{"compound": "Lu₅Tl₃", "space_group": "P6₃/mcm, No. 193", "system": "V_Lu⁰ (8-fold site), 32-atom host supercell", "method": "DFT (r2SCAN)", "density of states within about 0.4 eV of the Fermi level [states/eV per atom]": 0.921}
{"compound": "Fe₄CoPd₂Ni", "space_group": "P4/mmm, No. 123", "system": "Nᵢ⁰, 32-atom host supercell", "method": "DFT (PBEsol)", "density of states within about 0.4 eV of the Fermi level [states/eV per atom]": 0.914, "spin polarisation near the Fermi level [%]": -34.69, "net spin moment of the cell [μB]": 51.58, "largest spin moment on one atom [μB]": 2.747}
{"compound": "NbMo₃S₇Se", "space_group": "Pm, No. 6", "system": "Cr_Mo (next to 6 S), substitution level 1/6", "method": "rVV10", "density of states within about 0.4 eV of the Fermi level [states/eV per atom]": 0.319, "spin polarisation near the Fermi level [%]": -10.19, "net spin moment of the cell [μB]": 0.560, "largest spin moment on one atom [μB]": 0.879}
{"compound": "La₂Ni₃GaGe₄", "space_group": "P4̄m2, No. 115", "system": "Ge_Ni⁰ (4-fold site), 30-atom host supercell", "method": "DFT (r2SCAN)", "density of states within about 0.4 eV of the Fermi level [states/eV per atom]": 0.345}
{"compound": "Ba2ZnIn3Ga4", "space_group": "P-4m2", "system": "neutral In vacancy (4-fold site), 30-atom cell", "method": "TM", "density of states within about 0.4 eV of the Fermi level [states/eV per atom]": 0.377}
{"compound": "ordered W₀.₂₅Mo₀.₇₅C", "space_group": "Pmn2₁, No. 31", "method": "r²SCAN+SOC", "density of states within about 0.4 eV of the Fermi level [states/eV per atom]": 0.195}
{"compound": "Au5Cu7", "space_group": "C2/m", "system": "neutral Cu vacancy (site 1 of 4), 36-atom cell", "method": "hybrid DFT (HSE06)", "density of states within about 0.4 eV of the Fermi level [states/eV per atom]": 0.225}
{"compound": "1T-titanium(IV) selenide", "system": "Au_Ti, substitution level 1/9", "method": "HSE06+D3(BJ)", "density of states within about 0.4 eV of the Fermi level [states/eV per atom]": 0.213}
{"compound": "SrY2Sn9", "space_group": "P4/mmm", "system": "neutral Sn vacancy (site 3 of 4), 24-atom cell", "method": "rSCAN", "density of states within about 0.4 eV of the Fermi level [states/eV per atom]": 0.477}
{"compound": "TbAl2", "space_group": "Fd-3m", "system": "Y substituting for Tb, 25% Y", "method": "r²SCAN+SOC", "density of states within about 0.4 eV of the Fermi level [states/eV per atom]": 0.769, "net spin moment of the cell [μB]": 19.26, "largest spin moment on one atom [μB]": 5.966, "largest orbital moment on one atom, in size [μB]": 0.642}
{"compound": "Zr₂AgIn", "space_group": "P4/mmm, No. 123", "system": "Cu_Ag, substitution level 1/8", "method": "DFT (PBEsol)", "density of states within about 0.4 eV of the Fermi level [states/eV per atom]": 0.786}
{"compound": "LaPdZn2Si", "space_group": "Imm2", "system": "In substituting for Si, 11.1% In", "method": "DFT (r2SCAN)", "density of states within about 0.4 eV of the Fermi level [states/eV per atom]": 0.478}
{"compound": "WZrSe₃Te", "space_group": "P3̄m1, No. 164", "system": "In_Zr, 25% In-doped", "method": "rev-vdW-DF2", "density of states within about 0.4 eV of the Fermi level [states/eV per atom]": 0.302}
{"compound": "Ta₃AlC₂ MAX phase", "system": "Mg_Al, substitution level 1/8", "method": "DFT (PBEsol)", "density of states within about 0.4 eV of the Fermi level [states/eV per atom]": 0.242}
{"compound": "HfTiGe", "space_group": "I4/mmm, No. 139", "system": "Ge_Hf⁰, 30-atom host supercell", "method": "DFT (PBEsol)", "density of states within about 0.4 eV of the Fermi level [states/eV per atom]": 0.790}
{"compound": "Cu₂NiZnTe₄", "space_group": "I4̄2m, No. 121", "system": "Bi_Te, substitution level 1/16", "method": "DFT (r2SCAN)", "density of states within about 0.4 eV of the Fermi level [states/eV per atom]": 0.668}
{"compound": "Pd₃AuBi₆Sb₂", "space_group": "R3̄, No. 148", "system": "Zn_Au, substitution level 1/4", "method": "HSE03", "density of states within about 0.4 eV of the Fermi level [states/eV per atom]": 0.403}
{"compound": "V₂WFe", "space_group": "Fm3̄m, No. 225", "system": "Nb_V, substitution level 1/16", "method": "DFT (PBEsol)", "density of states within about 0.4 eV of the Fermi level [states/eV per atom]": 0.856}
{"compound": "Zr3Ag", "space_group": "Pm-3n", "system": "Pd substituting for Ag, 12.5% Pd", "method": "DFT (r2SCAN)", "density of states within about 0.4 eV of the Fermi level [states/eV per atom]": 1.080}
{"compound": "MgTi3C", "space_group": "Pm-3m", "method": "MS0", "density of states within about 0.4 eV of the Fermi level [states/eV per atom]": 0.565}
{"compound": "BaPt₄In₆", "space_group": "P6̄m2, No. 187", "system": "Al_In (12-fold site), substitution level 1/18", "method": "DFT (PBEsol)", "density of states within about 0.4 eV of the Fermi level [states/eV per atom]": 0.351}
{"compound": "Sr3Nb2O7", "space_group": "I4/mmm", "system": "V substituting for Nb, 1 in 4", "method": "GAM", "density of states within about 0.4 eV of the Fermi level [states/eV per atom]": 0.238, "spin polarisation near the Fermi level [%]": 12.06, "net spin moment of the cell [μB]": 2.975, "largest spin moment on one atom [μB]": 2.178}
{"compound": "Li₂PtAl", "space_group": "F4̄3m, No. 216", "system": "Li_Pt⁰, 64-atom host supercell", "method": "hybrid DFT (HSE06)", "density of states within about 0.4 eV of the Fermi level [states/eV per atom]": 0.303}
{"compound": "Mo₃ReS₅Se₃", "space_group": "Cm, No. 8", "method": "DFT (r2SCAN)", "density of states within about 0.4 eV of the Fermi level [states/eV per atom]": 0.248}